First-principles data

rhombohedral Sc2GeTe in R3m, (11-20) facet, slab thickness = 4.0 Å by PBEsol => ionization potential (IP) 4.1 eV
orthorhombic SnCdTlKTe4 in I222, (010) facet, slab thickness = 16.8 Å by r2SCAN => ionization potential (IP) 5.8 eV